DFT results

Formula & Space group & Case & Theory & Remark & Result \\
\hline
TiMoN2 & P-3m1 & - & PW91 & doubtful: it includes the strain energy of another functional's geometry & enthalpy of formation -0.99 eV atom⁻¹ \\
GeSiO4 & I41md & +0.5% biaxial strain in the (001) plane & DFT-PBEsol & - & cell length a 6.126 Å; c-axis lattice parameter 5.561 Å; mass per unit volume 5.242 g/cm3; mean nearest-neighbor separation 1.790 Å; minimum first-shell coordination distance d$_{min}$ of Ge 1.869 Å; longest Ge–neighbour distance in the first coordination sphere 1.891 Å \\
LaHg$_{3}$ & Pm$\bar{3}$m, No. 221 & - & DFT-PBEsol & - & electronic density of states near the Fermi level (within about 0.2 eV) 1.105 states/eV per atom; avg. Fermi velocity v$_{F}$ 3.874 10⁵ m/s; shear modulus (VRH average) 16.75 GPa; Hill Young's modulus E$_{H}$ 45.96 GPa; stiffness matrix element C11 72.14 GPa; stiffness matrix element C12 53.75 GPa \\
perovskite-type RbNbO$_{3}$ & Amm2, No. 38 & - & DFT (r2SCAN) & - & computed band gap 2.76 eV \\
Ti$_{5}$VO$_{10}$ & Amm2, No. 38 & +2% biaxial strain in the (001) plane & DFT-PBEsol & - & cell length a 10.03 Å; b lattice parameter 3.858 Å; c-axis lattice parameter 9.420 Å; mass per unit volume 4.102 g/cm3; mean nearest-neighbor separation 1.927 Å; minimum first-shell coordination distance d$_{min}$ of V 1.939 Å \\
CuBiO$_{3}$ & R$\bar{3}$c, No. 167 & - & DFT-PBEsol & doubtful: it includes the strain energy of another functional's geometry & enthalpy of formation -0.74 eV atom⁻¹ \\
SnGeSTe & R3m & - & DFT-PBEsol & - & cell length a 4.112 Å; c-axis lattice parameter 20.53 Å; mass per unit volume 5.815 g/cm3; mean nearest-neighbor separation 2.787 Å; minimum first-shell coordination distance d$_{min}$ of Sn 2.742 Å; longest Sn–neighbour distance in the first coordination sphere 2.742 Å \\
Hf3TiO8 & I-42m & - & GLLB-SC & - & conduction-band effective mass 3.81 m₀ \\
CoAgC2 & Amm2 & - & DFT-PBE & - & electronic density of states near the Fermi level (within about 0.2 eV) 0.534 states/eV per atom; avg. Fermi velocity v$_{F}$ 2.776 10⁵ m/s \\
HfTi3O8 & C222 & - & hybrid DFT (HSE06) & - & computed band gap 3.73 eV \\
CaHfLi$_{2}$Sn$_{4}$ & P4/mmm, No. 123 & - & PET-OMAD-S (machine-learned potential) & - & average volume per atom 21.7 Å³/atom \\
Zn$_{2}$SeTe & R$\bar{3}$m, No. 166 & - & DFT-PBEsol & - & enthalpy of formation -0.27 eV atom⁻¹ \\